First-principles data

According to RPBE//r²SCAN+rVV10, the reaction NH2* → NH2(g) (desorption of a radical) at a surface Si atom on otherwise H-covered 4H-SiC(11-20) (a neighbouring C bears H, 1.07 nm² cell) (remark: not checked against measurements) has an E_desorption of 3.91 eV.